{"compound": "triclinic AlGaMgSe3Te", "space_group": "P1, #1", "system": "Ga_Al^{0}, 35-atom host supercell", "method": "WC", "calculated widest gap near the Fermi level [eV]": 1.802, "calculated gap between filled and empty levels [eV]": 1.802}